According to rev-vdW-DF2, CO2 adsorbed on Si-terminated MnP-type RhSi(011) (axes b < a < c) (remark: this method missed its lab check) has an energy of adsorption (negative = exothermic) of -0.76 eV and a ΔE$_{form}$ with H$_{2}$O, CH$_{4}$ and H$_{2}$ gases as the energy reference of 1.22 eV.
At the RPBE ΔSCF on r²SCAN+rVV10 geometries level, a Cl atom (bonded to Ti) of intact adsorbed TiCl4 on Ru(0001), with a quarter layer of O in hcp hollows (2×2) (coverage 0.99 per nm²) (remark: not checked against measurements; partly dissociated, with a bond stretched by over 18%; at best metastable, as a reacted form is lower; a bond of the surface opens) shows a chemical shift of the chlorine 2p3/2 binding energy relative to chlorine bonded to titanium in TiCl$_{4}$ vapour, corrected by adding the work function of the adsorbate-free surface of -3.04 eV.
According to ωB97X-D3(BJ), gaseous GeHI (name: iodogermylene) has a Ge partial atomic charge (Hirshfeld) of 0.24 e, a H partial atomic charge (Hirshfeld) of -0.10 e and an I partial atomic charge (Hirshfeld) of -0.14 e.
According to PBEsol ΔSCF on r²SCAN+rVV10 geometries, a C atom (in C3H7O; bonded to H, O and 2 C) of reacted acetone (turned into C3H7O (with H from the slab, on Si)) on Si(100)-(2×1), with one H on each dimer atom (coverage 0.85 per nm²) (remark: not checked against measurements; other products may be lower) has a core-level C 1s binding-energy shift (relative to C bonded to O and 2 C in gaseous acetone) of -2.77 eV.
According to transition-state theory on HSE06-D3(BJ)//r²SCAN+rVV10 with a ωB97M-V cluster correction, the etch step (*O)3SiH + H2O(g) → (*O)3Si(OH) + H2(g) (H2O replacing H) on (101) surface of α-cristobalite SiO$_{2}$ with a single-silanol density of 4.9 nm⁻² (computational cell spanning 1.63 nm² in the surface plane) (remark: r2SCAN+rVV10 missed its lab check on barriers) has a log10 of the reaction rate per free site in s⁻¹ from the gas phase at 1 Torr and 250 °C of -10.3, a log10 of the reaction rate per free site in s⁻¹ from the gas phase at 1 Torr and 600 °C of -5.4, a log₁₀[k(25 °C)/s⁻¹] for reaction from the adsorbed complex of -19.7, a log₁₀[k(250 °C)/s⁻¹] for reaction from the adsorbed complex of -6.0 and a log₁₀[k(600 °C)/s⁻¹] for reaction from the adsorbed complex of 1.3.
At the r²SCAN+rVV10 level, Fe_6 cluster supported on a WSe$_{2}$ monolayer (before reaction with the surface) (remark: this method missed its lab check; a much lower form may have been missed) shows an energy of the heaped or upright form less the flat-lying form of -1.87 eV.
At the ωB97X-D3(BJ) level, gaseous GeCl4(NHMe2) (name: tetrachloro(dimethylamine)germanium) shows a minimum center–ligand bond length r(Ge–Cl) of 2.159 angstrom, a center-to-ligand d$_{max}$(Ge–Cl) of 2.182 angstrom, a Ge-N internuclear distance of 2.221 angstrom, a narrowest Cl–Ge–Cl angle of 94 deg, a ∠(Cl–Ge–Cl)_max of 122 deg and a narrowest Cl–Ge–N angle of 85 deg.
At the transition-state theory on ωB97M(2)//PBE0-D3(BJ) level, the gas-phase reaction TiCp(OMe)3 + H2O → TiCp(OH)(OMe)2 + MeOH (remark: not checked against measurements; the barrier from the reactants' complex may be much higher) shows a decadic logarithm of the rate per molecule (s⁻¹) at T = 200 °C with 100 Pa of the co-reactant of -2.0, a decadic logarithm of the rate per molecule (s⁻¹) at T = 300 °C with 100 Pa of the co-reactant of -1.3 and a decadic logarithm of the rate per molecule (s⁻¹) at T = 400 °C with 100 Pa of the co-reactant of -0.8.